First-principles data

LaPt2GeSn in Pmm2 by GGA-PBEsol → formation energy -0.9 eV/atom
HgZn3S4 in P3m1, +3.38% shear strain between [1-100] and [11-20] by HSE06@PBE → calculated smallest direct gap 1.674 eV
PbSi7 in R3m by GGA-PBEsol → density of states within about 0.2 eV of the Fermi level 0.149 states/eV per atom
monoclinic SiGe₂N₄ in P2₁/m, #11, +3% (010) biaxial strain by GGA-PBEsol → energy relative to the unstrained cell 28.48 meV/atom, mean in-plane stress, positive in tension 12.71 GPa